Calculated properties

[r2SCAN+rVV10 on rev-vdW-DF2 geometries] bare tetragonal SrTiO3(001), TiO2-ended, ordered monolayer of the phosphonic acid C10H6F17O3P (R-PO(OH)2 → RPO3H* + H*, R = 1H,1H,2H,2H-perfluorodecyl, H* on a surface anion), grafting density 1.65 molecules/nm², 1 per simulation cell (remark: not checked against measurements): reaction energy per molecule (from the uncoated surface and the gas, negative if favourable) = -4.27 eV
[rev-vdW-DF2] step NH3* + F* → NH2* + HF* on Ir(211) with a preadsorbed F coverage of 12.8 nm⁻², surface cell area 1.09 nm² (remark: this method missed its lab check on clean surfaces' barriers; it binds differently on the clean surface): energy of the transition state less that on the clean surface, both relative to the gas = 0.55 eV
[PBEsol] clean (-111) surface of HfO2 in the monoclinic phase, band of the antisymmetric C-H stretch of CH3 bonded to N (the 2nd highest in wavenumber of 3 such; 2 modes per cell) at the reacting site after the step SiMe2(NMe2)2 → SiMe2(NMe2)* + NMe2*, cell area 1.3 nm² (remark: such values missed their lab check in r2SCAN+rVV10; the product may have lower forms): harmonic wavenumber (intensity-weighted mean) = 2987 cm-1
[r2SCAN] wurtzite aluminum nitride, Al_i defect, charge +3, Cs symmetry, local vibrational mode: the highest of 2, mostly of atoms other than the defect's Al (remark: may lie within the host's longitudinal optical band): isotope shift of the harmonic wavenumber (¹⁵N in place of ¹⁴N at a nearby N) = -7.8 cm-1
[r2SCAN+rVV10] threefold-coordinated Si with back bonds to one Ge, one O and one Si near the interface of HfO2/SiO2 on Si-strained Si0.75Ge0.25(001), 0.6 Å into the Si0.75Ge0.25 from interface 1, the upper (001) face of Si0.75Ge0.25 against SiO2, total charge 0, reaction: Si• + H2O → Si-OH + H (remark: one path at one site in one model; the released atom ends up bonded, not free; an end point may not be fully relaxed; the path dips below its start; not checked against measurements): forward barrier = 0.36 eV
[LC-ωPBE-D3(BJ)/SMD//B3LYP-D4 with no outer waters] aqueous conversion of [Ce(C6H5O7)(H2O)5]⁺ (dodecahedral, singlet, ligand bound by 1 alcohol O and 2 carboxyl O, protonated at carboxyl O) to [Ce(C6H6O7)(OH)(H2O)3]⁺ (pentagonal bipyramidal, singlet, ligand bound by 1 alcohol O and 2 carboxyl O, protonated at carboxyl O ×2), balanced by liquid water; ligand, in any protonation state: citrate (remark: not checked against measurements): standard Gibbs energy change at 25 °C = 2.2 kJ/mol
[rev-vdW-DF2] surface reaction NH2(ads) → NH(ads) + H(ads) on ScSi(010) with mixed Sc/Si termination (c < a < b) (remark: not checked against measurements): reaction energy (each species adsorbed separately) = 0.55 eV
[LAK on r2SCAN geometries] Zn2SnO4 (P4122) with W on 6.25% of the Zn sites (1.5×10²¹ cm⁻³), periodic array of neutral dopants, site beside 6 O, at the undoped r2SCAN lattice, site symmetry 2, no spin-orbit coupling (remark: not checked against measurements): Fermi level above the conduction band edge (undoped host with as many electrons in jellium) = 1.366 eV
[DD-r2SCAN] low quartz (silica), Al_Si-H_i pair, total magnetization (μB): 1 for q = +1, 0 for q = 0 (remark: such values missed their lab check): emission width at 0 K (electron capture at charge +1) = 0.82 eV
[r2SCAN + harmonic transition-state theory] O dangling bond with one Si back-bond near the SiO2/Si0.5Ge0.5(001) interface, with the Si0.5Ge0.5 strained to Si, 5.3 Å into the amorphous SiO2 from interface 1, total charge 0, reaction: O-H + H′2 → O-H′ + HH′ (remark: one path at one site in one model; the products have a lower arrangement; only H's modes are counted; no tunnelling; the same calculation in HSE06 missed its lab check): kinetic isotope effect on the reverse rate, hydrogen over deuterium (at 125 °C) = 3.0, kinetic isotope effect on the reverse rate, hydrogen over deuterium (at 400 °C) = 2.5
[PBE0-D3(BJ)//ωB97X-D3(BJ)] the gas-phase dissociative ionization e⁻ + Fe(dmbd)(CO)3 → Fe(CO)3⁺ + dmbd + 2 e⁻, dmbd: 2,3-dimethylbutadiene (remark: not checked against measurements): thermochemical threshold energy at 0 K = 9.44 eV
[PBEsol] rock-salt CaO supercell with 2 of its 16 Ca atoms replaced by Ba, one quasi-random cell, stress-free, space group Fmmm, pseudocubic axes a ≤ b ≤ c, single domain at 0 K and fixed strain (remark: not checked against measurements): permittivity between fields of ±1 MV/cm (along c) = 28.4, polarization induced by 1 MV/cm (along c) = 2.42 μC/cm², energy density stored at 1 MV/cm (along c) = 1.21 J/cm³
[LAK + defect scattering theory] TiSi2 (space group Cmcm), added P atom, having taken the site of one Si, which it pushed off (remark: not checked against measurements; less reliable, as a host atom has left its site): residual resistivity in the dilute limit (averaged over directions) = 55.8 μΩ cm per at.%
[ωB97M-V with measured sublimation enthalpies] reaction Cu(hfac)(cod)(g) + 1/2 N2H4(g) → Cu(s) + Hhfac(g) + cod(g) + 1/2 NHNH(g), Hhfac: hexafluoroacetylacetone (enol), cod: 1,5-cyclooctadiene, hfac: hexafluoroacetylacetonate (remark: this method missed its lab check): reaction enthalpy at 298 K = 0.63 eV
[PBE0-D3(BJ)//ωB97X-D3(BJ)] the reactant complex of the gas-phase protolysis Hf(CH3O)(NH2)3 + NH3 → Hf(NH2)4 + CH3OH, singlet (remark: not checked against measurements): enthalpy at 298 K relative to the separated reactants = -49.3 kJ/mol
[ωB97M-V//r2SCAN+rVV10] bare (010) surface of β-Ga2O3, reaction Ga* + 3 HCl(g) + THF(g) → Ga vacancy holding 3 H + GaCl3(THF)(g) at a top Ga atom (originally bonded to 3 O), 1.37 nm² surface cell (remark: not checked against measurements; the surface is metastable, as it has a lower form): overall reaction energy per atom removed = -5.16 eV
[HSE06] rutile tin dioxide (space group P42/mnm, tetragonal), Mg_Sn defect, total magnetization (μB): 2 for q = 0, 1 for q = -1 (remark: the carrier changes its orbital on the way; such barriers missed their lab check, and real ones can be far lower): Marcus capture barrier (electron capture at charge 0) = 0.16 eV, Marcus capture barrier (hole capture at charge -1) = 0.01 eV
[r2SCAN] amorphous oxide with a metal composition of In:Ga:Zn = 1:2:1, In atom (bonded to 5 O; 3.64 Å from the defect) at interstitial H (charge -1; as H on metal; nearest metals Ga at 1.6 Å, Zn at 2.2 Å, Zn at 2.6 Å, Ga at 3.1 Å and Ga at 3.2 Å) (remark: such values missed their lab check, which had only other elements; a learned potential made the glass; usually not the lowest form at this charge; includes a lasting rearrangement of the glass): quadrupole coupling C_Q of ¹¹⁵In = -84 MHz, field-gradient asymmetry η = 0.69
[optB88-vdW//rev-vdW-DF2] the reaction Al(CH3)3* → Al(CH3)2* + CH3* on Al/Ni-terminated NiAl(110) precovered with 3.0 Me-amd per nm², 1.64 nm² cell, Me-amd: N,N'-dimethylacetamidinate (remark: this method puts whole depositions too far uphill): reaction energy (each species adsorbed separately) = 0.12 eV
[DD-r2SCAN] silicon-I, B_Si-Ga_Si pair, total magnetization (μB): 1 for q = -1, 0 for q = -2 (remark: the pair isn't bound at some charges; such values missed their lab check): effective phonon energy (charge -1, along the -1/-2 configuration coordinate) = 23 meV, relaxation energy (charge -2, from the geometry of charge -1) = 0.19 eV, Huang Rhys factor (charge -2, from the geometry of charge -1) = 5.6, effective phonon energy (charge -2, along the -1/-2 configuration coordinate) = 34 meV, emission width at 0 K (electron capture at charge -1) = 0.19 eV
[r2SCAN+rVV10] shorted capacitor of monoclinic (P21/c) Hf0.5Zr0.5O2 (001) between O-ended IrO2(100) electrodes, 8 cation planes thick, ordered alloy, clamped to the polar phase's lattice, twofold axis a along the polar phase's long axis, rutile IrO2 strained to fit the film, abrupt single-domain model (remark: not checked against measurements): out-of-plane zero-field polarization of the structure in the film's middle (counted from cubic fluorite) = 1.4 μC/cm², electric displacement field in the film's middle = 2.0 μC/cm², out-of-plane strain in the film's middle (relative to the bulk at the same in-plane lattice) = 0.4 %
[PBEsol] amorphous InGaZnO4 with a surface OH density of 6.9 nm⁻², band of the O-H stretch of weakly hydrogen-bonded OH bonded to Ga and In (one mode per cell) at the reacting site after the step O-Si(SiCl3)Cl2* + H2O → O-Si(SiCl3)Cl(OH)* + HCl (earlier: Si2Cl6 binds at O-H and loses Cl as HCl; SiCl3 = trichlorosilyl), cell area 1.2 nm² (remark: not checked against measurements; one small patch, and a learned potential made the glass; another conformer than in r2SCAN+rVV10; the product may have lower forms; rough, from few k-points): infrared intensity (per cell, summed over both in-plane directions) = 570 km/mol
[DD-PBE0 on HSE06 geometries] ZB gallium arsenide, Pt_Ga defect, charge -2, spin 1/2, about Cs symmetry, nucleus: As with 1 Pt at 2.42 Å and 3 Ga at 2.43 to 2.44 Å, 2.42 Å from the atom with the most spin (remark: rough, as it's sensitive to the k-mesh): quadrupole coupling eQVzz/h of ⁷⁵As = -7.16 MHz
[PBEsol] NiSi2 (space group Fm-3m), randomly placed W atoms on Ni sites, 5.8 per 100 lattice sites, or 17% of the Ni sites: density of states at the Fermi level = 0.24 states/(eV atom)